Calculated properties

formula	symmetry	case	functional	result	observed
rhombohedral Be₂BO₃H	R-3c	+3% biaxial strain in the (0001) plane	PET-OMat-S+D3(BJ) (machine-learned potential)	elastic strain energy 21.37 meV atom⁻¹; avg. in-plane stress (+ = tension) 11.46 GPa	-
rhombohedral BaGdS₂	R-3m	-1.2% biaxial strain in the (0001) plane	PBEsol	total magnetic moment per atom 1.72 Bohr magnetons per atom	-
tetragonal ScCr₂Ge₂	I4/mmm	-1.5% biaxial strain in the (001) plane	optB88-vdW	volume 16.0 Å³/atom	-
anatase (titanium dioxide)	-	-	PBEsol	calculated E_g (direct) 2.480 eV	smallest direct gap 3.5 eV (anatase)
tetragonal Gd₃Te₂F₄	I4/mmm	-	r2SCAN	formation energy -3.10 eV/atom	-
monoclinic Pb₅Ge₄Si₇	Pm	+5.4% shear strain between [010] and [001]	HSE06	N(E) within ~0.4 eV of E_F 0.171 states/eV per atom	-
hexagonal Sr₄PdCuZn₂	P-6m2	-	HSE06	N(E) within ~0.4 eV of E_F 0.586 states/eV per atom	-
monoclinic Ca₅Mg	C2/m	-	r2SCAN	N(E) within ~0.2 eV of E_F 1.001 states/eV per atom; G_Hill 8.60 GPa; Hill-averaged Young's modulus 22.47 GPa; Poisson's ratio (Hill) 0.306; polycrystalline longitudinal elastic wave velocity v_l 4.410 km/s; S-wave velocity of the polycrystalline material 2.332 km/s	-